Computed values

At the GGA-PBEsol level, trigonal Al1 C1 Nb1 Zr1 [#164] shows a lowest optical-branch frequency at the BZ center (negative for an imaginary mode) of 75.69 cm^-1, an ab-plane electron-phonon resistivity at 300 K of 29.48 micro-ohm cm, a phonon-induced electrical resistivity in the c direction at 300 K of 51.79 micro-ohm cm and an electron mean free path (EMFP) at 300 K of 8.661 nm.
At the GGA-PBEsol level, orthorhombic Ba1 S4 Sr3 [#65] (remark: doubtful) shows a conduction-band effective mass of 0.41 mₑ.
According to GGA-PBEsol, rhombohedral lanthanum ferrite has a net magnetic moment μ of 0.58 μB per atom. When LaFeO3 (orthorhombic perovskite, Pnma) is measured, the saturation moment per atom is 0.0088 μB (single crystal, in a saturating field, weak ferromagnetic moment of canted antiferromagnet, bulk).
At the DD-r²SCANH level, trigonal Br6 Li1 Rb2 Rh1 [#164] (ε_[11-20] = +3%, uniaxial) shows a calculated E_g (direct) of 4.373 eV.